{"compound": "SrMg11Ni", "space_group": "P-1", "system": "neutral nitrogen interstitial, relative to the pure elements, supercell of 26 atoms", "method": "SevenNet-l3i5 (machine-learned potential)", "ΔEf [eV]": -0.89}